DFT results

- Zr3Mn2Zn (P4/mmm): PET-OMat-S (machine-learned potential) cell volume per atom 17.1 Å³/atom
- BaPtGa3 (I4mm): PET-MAD-S 1.6 (machine-learned potential) incompressibility 67 GPa
- Cd2GeAs4 (Pnma): M06-2X theoretical largest energy gap near the Fermi level 3.001 eV, theoretical energy of the lowest unoccupied state relative to the highest occupied state 3.001 eV
- TiPd7 (C2/m), Au substituting for Pd (next to 12 Pd), 1 in 28: MACE-MPA-0 (machine-learned potential) energy of substitution -0.17 eV